{"formula": "VSi2C3", "sg": "Cmc21", "xc": "TM", "electronic DOS in a window of about ±0.4 eV centered on the Fermi energy [states/eV per atom]": 0.352, "spin polarization near the Fermi level [%]": 65.18, "largest local spin magnetic moment μ_spin [μB]": 0.942}
{"formula": "rubidium lithium hafnium telluride (Rb2Li2HfTe4)", "sg": "C2/m", "xc": "DFT (r2SCAN)", "calculated lowest direct bandgap [eV]": 0.781}
{"formula": "indium gallium antimonide (In6GaSb7)", "sg": "R3", "xc": "SevenNet-l3i5+D3(BJ) (machine-learned potential)", "elastic stiffness coefficient c44 [GPa]": 11.05, "polycrystalline Poisson's ratio ν (Hill average)": 0.364, "HV (empirical estimate) [GPa]": 1.863, "polycrystalline longitudinal elastic wave velocity vl [km/s]": 3.207, "vt (polycrystal) [km/s]": 1.484, "Debye characteristic temperature from elastic data [K]": 153.5}
{"formula": "wurtzite-stannite SnZnCu2S4", "case": "biaxial ε∥ = -2.4%, (010) plane", "xc": "DFT (r2SCAN)", "strain energy [meV atom⁻¹]": 10.03, "average in-plane stress (tensile positive) [GPa]": -3.309}
{"formula": "tungsten tin selenide (WSn2Se6)", "sg": "P-6m2", "xc": "TM", "electronic DOS in a window of about ±0.2 eV centered on the Fermi energy [states/eV per atom]": 0.212}
{"formula": "Ta12Os3Ir intermetallic", "sg": "I4/mmm", "xc": "MACE-MPA-0 (machine-learned potential)", "bulk modulus B0 [GPa]": 289}
{"formula": "C7H6N4Se", "sg": "P-1", "xc": "r2SCAN+D3(BJ)", "remark": "doubtful", "effective mass of electrons [m₀]": 4.71}
{"formula": "Bi2CN2O2", "sg": "P-3m1", "case": "biaxial ε∥ = +1.2%, (10-10) plane", "xc": "DFT (PBEsol)", "calculated lowest direct bandgap [eV]": 2.281}
{"formula": "Sc2NbB6", "sg": "P6/mmm", "case": "+1.8% shear strain between [11-20] and [1-100]", "xc": "SCAN+rVV10", "electronic DOS in a window of about ±0.2 eV centered on the Fermi energy [states/eV per atom]": 0.176, "strain energy [meV atom⁻¹]": 2.555, "tangential stress [GPa]": 4.804}
{"formula": "strontium lutetium hafnium oxide (SrLu2HfO6)", "sg": "R-3", "case": "biaxial ε∥ = +1%, (0001) plane", "xc": "hybrid DFT (HSE06)", "effective mass of electrons [m₀]": 0.44}
{"formula": "LiAs3O8", "sg": "C2/m", "case": "biaxial ε∥ = +3%, (001) plane", "xc": "hybrid DFT (HSE06)", "calculated electronic band gap [eV]": 2.71}
{"formula": "magnesium aluminum tantalum oxide (Mg2AlTaO6)", "sg": "R3", "xc": "DFT (PBEsol)", "calculated lowest direct bandgap [eV]": 4.613}
{"formula": "Zn5Sn2Se2Te5", "sg": "R3m", "xc": "DFT (r2SCAN)", "calculated electronic band gap [eV]": 0.00}
{"formula": "Sr2CaIrS6", "sg": "P21/c", "xc": "DFT (PBEsol)", "frequency of the lowest Γ-point optical mode (negative values denote imaginary frequencies) [cm^-1]": -44.30}
{"formula": "calcium indium fluoride (CaInF6)", "sg": "Fm-3m", "xc": "SCAN+rVV10", "electronic DOS in a window of about ±0.2 eV centered on the Fermi energy [states/eV per atom]": 1.756}
{"formula": "Fe6GaGe", "sg": "P-6m2", "xc": "PET-OMat-S (machine-learned potential)", "remark": "without LO-TO splitting", "highest phonon wavenumber at q = 0 (without LO–TO splitting) [cm^-1]": 284}